Calculated properties

a-In-Si-Zn-O with an In:Si:Zn atomic ratio of 3:1:2 was studied in r2SCAN meta-GGA (remark: a learned potential made the glass; not checked against measurements), where its share of O atoms with coordination number 2 equals 3 %, its share of O atoms with coordination number 3 equals 50 %, its share of O atoms with coordination number 4 equals 47 % and its share of O atoms with coordination number 5 equals 1 %.
One impact of a neutral 25 eV Xe atom on monolayer of MoS2 (incident along the normal, on a line that passes 1.44 Å from S at the top and 1.89 Å from S at the top, slab at 0 K, depths below the host's highest atom, negative above it) was studied in r2SCAN molecular dynamics (remark: one trajectory, not a mean), where its gain in potential energy (at 1.3 fs) equals -0.03 eV, its gain in potential energy (at 11.6 fs) equals 0.05 eV, its gain in potential energy (at 22.3 fs) equals 0.70 eV, its gain in potential energy (at 33.4 fs) equals 3.22 eV, its gain in potential energy (at 45.7 fs) equals 8.76 eV and its gain in potential energy (at 48.5 fs) equals 10.13 eV.
the reaction Si2H6* → SiH3SiH2* + H* on Mo(110) precovered with 8.9 Cl per nm² (1.12 nm² cell) was studied in optB88-vdW//rev-vdW-DF2 (remark: the same calculation in rev-vdW-DF2 missed its lab check on clean surfaces' barriers; the layer rearranges into a higher form than its reference, and a lower one may exist; the barrier may be far too high, as the top wasn't joined to the reactant; getting through the layer probably has a higher barrier; no saddle, as the path falls straight to the products), where its energy of the proposed path's top relative to the gas-phase reactant equals 0.44 eV.
(cyclopentadienyl)tris(dimethylamido)hafnium adsorbed on a full inhibitor layer of 2,2,6,6-tetramethyl-3,5-heptanedione (enol) (bound by Hthd → C11H19O2* + ½ H2; 1.3 per nm²) on bare Cu(111) slab (surface cell area 1.48 nm²) was studied in transition-state theory on r2SCAN+rVV10 (remark: not checked against measurements; the inhibitors move aside, over an unknown barrier; with estimated vibrations), where its Arrhenius activation energy of molecular desorption (250 °C) equals 0.86 eV, its log10 of the prefactor of molecular desorption in s⁻¹ (250 °C) equals 19.1, its log10 of the rate constant of molecular desorption in s⁻¹ (150 °C) equals 8.9, its log10 of the rate constant of molecular desorption in s⁻¹ (250 °C) equals 10.9 and its log10 of the rate constant of molecular desorption in s⁻¹ (350 °C) equals 12.2.
Within BEEF-vdW on rescaled rev-vdW-DF2 geometries, Al substituting for one Sc atom in the outermost atomic layer of Sc-terminated ScSi(010) (axes c < a < b) (remark: the same calculation in rev-vdW-DF2 missed its lab check on pure metals) is found to have a substitution energy (Al taken from solid Al, Sc returned to solid Sc) of 1.95 eV.
The ligand transfer F* + Si(CH3)4 → CH3* + SiF(CH3)3, which hands CH3 to a top Zr atom (originally bonded to 6 F) on β-ZrF4(100) (1.54 nm² cell) was studied in ωB97M-V//r2SCAN+rVV10 (remark: r2SCAN+rVV10 missed its lab check on barriers; a lower path may exist), where its activation barrier (from the adsorbed state) equals 1.48 eV, its transition-state energy (relative to the separated reactants) equals 0.95 eV, its reverse barrier (from the adsorbed products) equals 1.26 eV and its overall barrier (largest rise from any state to a later one, desorption included) equals 1.48 eV.
dangling bond on a germanium atom with two Ge and one O nearest neighbors, in the vicinity of the GeO2/Ge(001) interface (0.9 Å into the Ge from interface 1, total charge +1, reaction: Ge-H + H on an anion → bare Ge + H2) was studied in HISS (remark: one path at one site in one model; the reactants have a lower arrangement; not checked against measurements), where its forward barrier equals 1.02 eV and its reaction energy (final less initial state) equals 0.85 eV.
the [Co(NH2OH)(H2O)5]²⁺ complex in water (octahedral, quartet, ligand bound by 1 O on N, protonated at amine N; ligand, in any protonation state: hydroxylamine) was studied in ωB97M-V/SMD//B3LYP-D4 with no outer waters, where its intrinsic atomic orbital charge on Co equals 1.42 e, its intrinsic atomic orbital charge on the NH2OH ligand equals 0.13 e, its mean intrinsic atomic orbital charge per water ligand equals 0.09 e, its intrinsic atomic orbital charge on the most positive H equals 0.437 e and its spin population on Co equals 2.78.
Within LAK on r2SCAN geometries, Si3Ge (space group P-4m2) in which Al replaces 6.25% of the Ge atoms (7.5×10²⁰ cm⁻³) (ordered alloy, periodically repeated neutral dopants, lattice constants fixed at the undoped r2SCAN values, no SOC) (remark: the same calculation in HSE06 missed its lab check) is found to have a calculated change in the band gap (undoped host with as many holes in jellium) of 0.015 eV, an optical effective mass (undoped host with as many holes in jellium) of 0.360 m_e and a unscreened plasma energy (undoped host with as many holes in jellium) of 1.70 eV.
Within rev-vdW-DF2//r2SCAN+rVV10, the reaction Hf(NMe2)4 → Hf(NMe2)3* + NMe2* (Hf(NMe2)4 = tetrakis(dimethylamido)hafnium) at a full inhibitor layer of acetylacetone (enol) (bound by Hacac → C5H7O2* + ½ H2; 2.7 per nm²), less one molecule per cell, on bare Co(0001) slab (surface cell area 1.47 nm²) (remark: not checked against measurements; an unconfirmed saddle; the inhibitors move aside, over an unknown barrier) is found to have a transition-state energy (relative to the separated reactants) of -0.12 eV and an activation barrier (from the adsorbed state) of 0.26 eV.
beta-LiSn (geometry optimized at the r²SCAN level) was studied in PBEsol + Boltzmann transport with a constant mean free path (remark: the same calculation in r2SCAN missed its lab check), where its ordinary weak-field Hall coefficient at 295 K (negative if electron-like) (field along a) equals 7.80 ×10⁻¹⁰ m³/C, its ordinary weak-field Hall coefficient at 295 K (negative if electron-like) (field along c) equals 2.07 ×10⁻¹⁰ m³/C and its ordinary weak-field Hall coefficient at 295 K (negative if electron-like) (averaged over directions) equals 5.89 ×10⁻¹⁰ m³/C.
Within RPBE-D3//r2SCAN+rVV10, EtSH adsorbed on hydroxylated monoclinic HfO2(-111), with 2.3 terminal OH, 2.3 bridging OH and 2.3 H2O per nm² (not dissociated, surface concentration 0.76E14 cm-2) (remark: not checked against measurements) is found to have an adsorption energy (negative if bound) of -0.80 eV.